First-principles data

| Compound | System | Functional | Remark | Initial-state average ICOHP of the back bonds to Al left unbroken, for surface Al that gains 1 added N neighbors [eV] | Mean ICOHP of remaining aluminum–aluminum back bonds after the modification at surface Al attached to 1 added N [eV] |
|---|---|---|---|---|---|
| N-covered Al(110) at a coverage of 8.9 N atoms/nm², starting from the clean surface | 0.90 nm² surface cell | r2SCAN+rVV10 | a rebuilt layer, which a real surface needn't reach; from a provisional projection | -1.74 | -1.74 |